Within LAK with a full core hole on r²SCAN geometries, an O atom (of a hydroxyl; neighbours In at 2.14 Å (which has 5 O), In at 2.28 Å (5 O), In at 2.34 Å (6 O); H at 1.027 Å; 1.03 Å from the defect) at interstitial H (charge +1; as a hydroxyl; nearest metals In at 2.6 Å, In at 2.7 Å, In at 2.7 Å, In at 2.9 Å and In at 2.9 Å) in non-crystalline In<sub>2</sub>O<sub>3</sub> (remark: such values missed their lab check; a learned potential made the glass) is found to have a shift of the onset of the O K-edge absorption (relative to the same atom without the defect) of 1.76 eV and a shift of the centroid of the O K-edge absorption (relative to the same atom without the defect) of 1.01 eV. a WSSe/WSSe bilayer whose lower layer has its S side up and upper layer its S side down (Se-W-S then S-W-Se from the bottom), sliding from AbA BcB to AbA CaC (under -4% biaxial strain, stacking listed bottom to top, anions in uppercase) was studied in optB86b-vdW (remark: not checked against measurements), where its lattice constant (fixed at the lone layer's with this strain) equals 3.102 Å, its change in the electrostatic potential step (vacuum above minus below) equals 112.6 mV, its switchable 2D polarization (half the magnitude of the change in the vertical dipole per area) equals 0.498 pC/m, its 2D elastic constant C11 of one layer equals 188.8 N/m and its 2D elastic constant C12 of one layer equals 34.9 N/m. A surface Pd atom (bonded to 9 Pd, and to 2 C of the adsorbate; 0.4 Å above the adsorbate-free surface's top heavy atom) beside reacted Mo(CO)6 (split into C5MoO5 (on Pd) and CO (on Pd)) on bare Pd(111) (coverage 0.95 per nm²) was studied in PBEsol ΔSCF on r²SCAN+rVV10 geometries (remark: its lab check passed, but had no case like this; other products may be lower), where its core-level Pd 3d5/2 binding energy (from the Fermi level, calibrated to one measured line) equals 335.57 eV and its core-level Pd 3d5/2 binding-energy shift (relative to the substrate's own line) equals 0.49 eV. Within hybrid DFT (HSE06), a Sr substitutional on In in tetragonal AlInP<sub>2</sub> (space group P-4m2, tetragonal) (remark: not checked against measurements) is found to have an emission width at 300 K (electron capture at charge 0) of 0.30 eV. Within HSE06 on r²SCAN geometries, an O atom (bonded to 1 In and 2 Ga; 1.82 Å from the defect) at interstitial H (charge -1; as a hydroxyl; nearest metals Ga at 2.4 Å, Ga at 2.6 Å, In at 2.6 Å, Ga at 2.7 Å and In at 3.0 Å) in amorphous indium gallium oxide with an atomic In:Ga ratio of 1:2 (remark: such values missed their lab check; a learned potential made the glass; metals trap two of the electrons, and in HSE06 such forms are almost never as stable as charge +1) is found to have a quadrupole coupling C_Q of ¹⁷O of 3.34 MHz. A surface F atom (bonded to 2 Hf; 0.3 Å below the adsorbate-free surface's top heavy atom; one of 2 alike) beside intact adsorbed SiMe3(OMe) on fluorinated (-111) face of monoclinic-phase HfO<sub>2</sub> carrying 18.3 fluorine atoms per square nanometer (at a coverage of 0.76/nm²) was studied in r²SCAN on r²SCAN+rVV10 geometries (remark: the surface is metastable, as it has a lower form; a bond of the surface opens), where its Bader charge of F (ground state) equals -0.72 e, its Bader charge of F (with the core hole, counting its charge) equals -0.01 e and its range of the initial-state F 1s shifts over the like atoms (highest less lowest) equals 0.12 eV. The etch step (*Cl)2(*O)TiCl2 → the surface without it + TiCl4(g) (TiCl4 leaving; once the site has reacted with 4 HCl) on pristine anatase TiO<sub>2</sub>(001) (periodic surface cell, 1.28 nm² in area) was studied in rev-vdW-DF2//r²SCAN+rVV10 (remark: not checked against measurements; other bonds change too; the surface is metastable, as it has a lower form), where its reaction energy (to the separated products) equals 1.64 eV and its desorption energy of the gaseous product equals 0.71 eV. Within HSE06 ΔSCF on r²SCAN geometries, Si on Y's site next to a vacancy of O in cubic Y2O3 (space group Ia-3) (charge -3, on the Y site with 6 O at 2.25 to 2.33 Å, atom: O with 1 Si at 1.77 Å and 3 Y at 2.23 to 2.35 Å, 1.8 Å from the defect) (remark: such values missed their lab check) is found to have a core-level O 1s binding-energy shift (relative to the perfect crystal) of -0.28 eV.